1. reaction RhCp(CO)2* → Rh(cyclo[CCHCHCHCH])(CO)2* + H* on Rh(111) precovered with 1.3 (Cp) per nm², A = 1.57 nm²: RPBE//rev-vdW-DF2 (remark: it may split as it lands; the barrier may be too high, as the path starts above the reactants' lowest state) barrier height from the adsorbed reactant to the transition state 1.21 eV
2. wet-etch step in which aqueous OH⁻ cleaves the Si-Si bond of SiH₂-SiH₂ in the SiH₂(SiH₂)₅ ring representing amorphous silicon, microsolvated by 3 extra waters, 1 mol/L etchant, associative route: ωB97M-V/SMD//B3LYP-D4 (remark: this method missed its lab check) G(reactant complex) − G(separated reactants) at 25 °C 29.6 kJ/mol, Gibbs free energy change at 25 °C from the separated reactants to transition state 1 (Si-O bond-forming step) 49.7 kJ/mol, ΔG for forming the first intermediate, an adduct, from the separate reactants at 25 °C 27.4 kJ/mol, Gibbs free energy ΔG at 25 °C of the second transition state, in which the Si–Si bond breaks, referenced to infinitely separated reactants 52.5 kJ/mol, Gibbs free energy of the second intermediate (bond cleaved, new group on the central atom) relative to the separated reactants at 25 °C 23.4 kJ/mol, ΔG(separated reactants → H-transfer TS3) at 25 °C 31.9 kJ/mol
3. dissociation of adsorbed WBr₅ into WBr₄* and Br* on Si-terminated t-WSi₂(112) (tetragonal): optB88-vdW//rev-vdW-DF2 (remark: the same calculation in rev-vdW-DF2 missed its lab check; the barrier may be too low, as DFT didn't follow the whole path) barrier height from the adsorbed reactant to the transition state 0.09 eV, transition-state energy referenced to the vapour-phase reactant -3.29 eV
4. pair of neutral Sr and Cs atoms in vacuum, lowest electronic state found, positive when Cs carries the partial positive charge: scalar-relativistic r²SCAN μ at 3.75 Å separation 6.41 D, μ at 4 Å separation 2.76 D, μ at 4.4 Å separation 3.29 D